Computed values

wurtzite GaN alloyed with B at 16.7% of the cation sites, (0001)-oriented film at -2% biaxial strain, single Ga40B8N48 special quasirandom structure
functional: PBEsol
remark: not checked against measurements
lattice constant a: 3.012 Å
lattice constant c: 5.097 Å

KTaO3 with the perovskite structure, biaxially strained (001) film, ε = -2%, space group P4mm, pseudo-cubic frame with a ≤ b
functional: r²SCAN+rVV10
remark: not checked against measurements
a: 3.902 Å
cell length b: 3.902 Å
lattice parameter c: 4.049 Å
volume per formula unit: 61.66 Å^3
average cation–anion–cation bond angle between linked octahedra: 175.0 degrees

layered hexagonal (held flat) ZnO with Be on 25% of the cation sites, stress-free, one quasi-random Zn36Be12O48 cell
functional: r2SCAN
remark: not checked against measurements
lattice constant a: 3.210 Å
lattice constant c: 4.687 Å

rutile-type TiO2 with 1 substitutional Al on the Ti sublattice and 1 interstitial Li per 8-formula-unit cell, lowest-energy configuration found, relaxed to zero stress, space group P1, parent rutile axes with a ≤ b
functional: PBEsol
remark: not checked against measurements
a: 4.579 Å
cell length b: 4.677 Å
lattice parameter c: 2.917 Å
volume per formula unit: 31.23 Å^3
largest cell-angle deviation Δθ_max from 90°: 0.6 degrees

Ga-doped polar orthorhombic ZrO2 (Pca2₁) with Ga on 6.25% of cation sites and charge-compensating vacancies on 1.56% of O sites, (001)-oriented film at -2% biaxial strain, single Zr30Ga2O63 special quasirandom structure
functional: r2SCAN
remark: not checked against measurements
lattice constant a: 5.175 Å
b-axis length: 4.960 Å
lattice constant c: 5.153 Å

rock salt GaN with Ca on 12.5% of the cation sites and compensating vacancies on 4.17% of the N sites, stress-free, one quasi-random Ga42Ca6N46 cell
functional: LDA
remark: not checked against measurements
lattice constant a: 4.371 Å

wurtzite GaN alloyed with Gd at 16.7% of the cation sites, (0001)-oriented film at -1% biaxial strain, single Ga40Gd8N48 special quasirandom structure
functional: r²SCAN+rVV10
remark: not checked against measurements
lattice constant a: 3.257 Å
lattice constant c: 5.308 Å

La2Rh2Cd (space group P4/mbm, no. 127)
functional: r2SCAN
a: 7.730 Å
lattice parameter c: 3.903 Å